Computed values

The (100) face of orthorhombic NbPSe in Immm (3.4 Å thick layer) was studied in GGA-PBEsol, where its work function equals 4.35 eV.

The (001) face of cubic PdSi in P213 (4.8 Å thick layer) was studied in GGA-PBEsol, where its work function equals 4.75 eV.

Within optB86b-vdW, a (100) film of Cu3In2AlO6 (about 14 Å thick (on the ordered crystal's own axes), with Se for the outermost O) is found to have a work function of 4.80 eV.

Within optB88-vdW, the (11-20) surface of AgAl in R-3m (8.9 Å film) is found to have a work function of 4.62 eV.

The (001) surface of rock-salt TiN in Fm-3m (4.2 Å film) was studied in vdW-DF, where its work function equals 2.42 eV. In experiments on TiN (Fm-3m), the work function is 3.74 eV (approximate value).

Within DFT-LDA, a (111) slab of Ti (roughly 14 Å in thickness, outermost Ti sites occupied by Ta) is found to have a work function of 5.18 eV.

The (110) face of orthorhombic Sn4Cu in Ccce (8.3 Å thick layer) was studied in r²SCAN+SOC, where its work function equals 4.16 eV.

Within GGA-PBE, the (100) face of monoclinic ordered ReSi0.5Ge0.5 in P21 (9.7 Å thick layer) is found to have a work function of 4.46 eV.